DFT results

V₄Mn₃GdO₁₂ [R3̄]
functional: r2SCAN+U
5d orbital population per Gd atom (occupied states): 1.2
DOS-weighted average of E − E_VBM over occupied Gd 5d states: -4.89 eV
4f orbital population per Gd atom (occupied states): 7.1
DOS-weighted average of E − E_VBM over occupied Gd 4f states: -5.19 eV
3d orbital population per Mn atom (occupied states): 5.0
DOS-weighted average of E − E_VBM over occupied Mn 3d states: -4.78 eV

BaHgCr2O8 [R-3]
functional: r2SCAN
2p orbital population per O atom (occupied states): 4.8
DOS-weighted average of E − E_VBM over occupied O 2p states: -2.27 eV

Al₂AuIr₂FeTi₂ [P4̄m2]
functional: r2SCAN
3d orbital population per Ti atom (occupied states): 2.9
centroid of the occupied Ti 3d PDOS (E_F = 0): -2.70 eV
3d orbital population per Fe atom (occupied states): 6.9
centroid of the occupied Fe 3d PDOS (E_F = 0): -2.00 eV
5d orbital population per Ir atom (occupied states): 8.1
centroid of the occupied Ir 5d PDOS (E_F = 0): -3.49 eV

Pd8Ga2Al [C2/m]
functional: r2SCAN
3p orbital population per Al atom (occupied states): 2.0
centroid of the occupied Al 3p PDOS (E_F = 0): -3.70 eV